{"formula": "Ti", "sg": "Fm-3m", "case": "-0.8% biaxial strain in the (111) plane", "xc": "GGA-PBEsol", "phonon-limited resistivity at 300 K [μΩ cm]": 35.5, "lab value": "unstrained Ti (P63/mmc): resistivity = 43 μΩ cm (295 K)"}
{"formula": "Heusler AlRu2Ti", "sg": "Fm-3m", "xc": "GGA-PBEsol", "phonon-limited resistivity at 300 K [μΩ cm]": 22.1}